DFT results

cubic Rb2UTcO6 (space group #225) by r2SCAN+U -> magnetic moment 0.00 μB per atom
LiMnCrBr6 (space group R3) by DFT-r2SCAN -> magnetic moment 0.00 μB per atom
orthorhombic KAgO2 (space group #47) by DFT-r2SCAN -> magnetic moment 0.00 μB per atom
In2Si2O7 (space group C2/m) by DFT-r2SCAN -> magnetic moment 0.00 μB per atom
orthorhombic LaMn2PdO6 (space group #71) by DFT-r2SCAN -> magnetic moment 0.00 μB per atom
monoclinic Na3YCl6 (space group #14) by r2SCAN+rVV10 -> magnetic moment 0.00 μB per atom
cubic double perovskite Sr2ScTaO6 by DFT-PBE -> magnetic moment 0.00 μB per atom
tetragonal Y2Ti2O5S2 (space group #139) by DFT-HSE06 -> magnetic moment 0.00 μB per atom
Cr4Ru3Pt9 (space group I4/mmm) by DFT-PBE -> magnetic moment 0.46 μB per atom
GaCr4Se8 (space group F-43m) by DFT-r2SCAN -> magnetic moment 0.85 μB per atom
trigonal CsBa2BiCl2 (space group #164) by HSEsol -> magnetic moment 0.00 μB per atom
monoclinic Rb2MnSb4O12 (space group #12) by DFT-r2SCAN (remark: the magnetic order is undecided) -> magnetic moment 0.00 μB per atom
tetragonal LiAlPo2 (space group #122) by HSEsol -> magnetic moment 0.00 μB per atom
orthorhombic VCrB (space group #63) by DFT-r2SCAN -> magnetic moment 0.00 μB per atom
orthorhombic CaFe2O5 (space group #59) by DFT-r2SCAN -> magnetic moment 0.00 μB per atom
rhombohedral YOF (space group #166) by r2SCANh -> magnetic moment 0.00 μB per atom
hexagonal Ba2MnTcO6 (space group #187) by r2SCAN+U -> magnetic moment 0.00 μB per atom
rhombohedral Cs3Ru2I9 (space group #160) by r2SCAN+rVV10 -> magnetic moment 0.00 μB per atom
trigonal NaEuYF6 (space group #143) by DFT-r2SCAN (remark: the magnetic order is undecided) -> magnetic moment 0.78 μB per atom
Sr2GdTaO6 (space group I4/m) by DFT-r2SCAN (remark: the magnetic order is undecided) -> magnetic moment 0.70 μB per atom
CsMgSb (space group P4/nmm) by r2SCAN+rVV10 -> magnetic moment 0.00 μB per atom
orthorhombic NaAuGe (space group #62) by DFT-r2SCAN -> magnetic moment 0.00 μB per atom
tetragonal CsInBr3 (space group #87) by r2SCAN+rVV10 -> magnetic moment 0.00 μB per atom
Nb4Ru3 (space group R-3) by DFT-PBE -> magnetic moment 0.00 μB per atom
Mn2GaC MAX phase (space group #194) by DFT-r2SCAN -> magnetic moment 0.00 μB per atom
tetragonal NaClF2 (space group #119) by DFT-PBE -> magnetic moment 0.00 μB per atom
tetragonal KCr2F6 (space group #99) by r2SCAN+U -> magnetic moment 0.78 μB per atom
rhombohedral K2Cu3PSe (space group #160) by DFT-HSE06 -> magnetic moment 0.00 μB per atom
Rb2LiWCl6 (space group Fm-3m) by r2SCAN+rVV10 -> magnetic moment 0.00 μB per atom
CuAlSi2As4 (space group I-4) by HSEsol -> magnetic moment 0.00 μB per atom
tetragonal PbF2 (space group #139) by DFT-PBE -> magnetic moment 0.00 μB per atom
monoclinic MoO(OH)2 (space group #9) by r2SCAN+D4 -> magnetic moment 0.00 μB per atom